First-principles data

| crystal | system | method | remark | mean length of the stretching bonds [Å] | Cartesian force constant between the bond's two atoms (along the bond) [eV/Å²] | share of the named motion in the band [%] |
|---|---|---|---|---|---|---|
| α-cristobalite SiO2(101) surface with 4.9 single silanol groups per nm² | band of the Si-O stretch of OH bonded to Hf and Si (one mode per cell) at the reacting site after the step Hf-O-H* + SiMe3(NMe2) → Hf-O-SiMe3* + HNMe2 (earlier: HfCl4 binds at O-H and loses Cl as HCl, then H2O replaces the grafted group's Cl with OH, releasing HCl (three times)), 1.6 nm² cell | r²SCAN+rVV10 | the product may have lower forms | 1.665 | 20.5 | 68 |